Crystal  Space group  System  Theory  Remark  Result
Al₄FeHf₃  #123  -  AM05  -  density of states within about 0.2 eV of the Fermi level 0.729 states/eV per atom
ordered Rb₀.₇₅Li₀.₂₅I₂  #8  -  vdW-DF3-opt2  -  formation energy -1.3 eV per atom
AgSr₂  #58  under 4 GPa  LDA  -  density of states within about 0.2 eV of the Fermi level 0.738 states/eV per atom
Ti3Te4S2  P1  -  rVV10  doubtful: the cell and its end members may not have kept one structure  energy of mixing from TiTe2 and TiS2 in the R3m structure -5.483 meV/atom
In4NAs3  P3m1  at 4.5 GPa  r²SCAN  -  change in volume -5.870 %
AlAsGa₄N₄  #44  -  LDA  -  density of states within about 0.2 eV of the Fermi level 0.094 states/eV per atom
CeCuSeTe  #166  -  LDA  -  net magnetic moment 0.2 μB per atom
BaSm2O3  P-3m1  -  MACE-MPA-0 (machine-learned potential)  -  volume 17 Å³ per atom
HfZrS3Te  P3m1  -  rVV10  -  formation energy -1.5 eV per atom
C₂GeSZr₄  #187  -  r2SCAN+rVV10  -  formation energy -1.3 eV per atom
Sr2Ca2SbBiO  I4mm  -  PBEsol  -  lowest optical phonon at the zone centre (negative if imaginary) 63.17 cm⁻¹
S₆SeTeW₄  #8  -  PET-MAD-S 1.6+D3(BJ) (machine-learned potential)  -  formation energy -0.8 eV per atom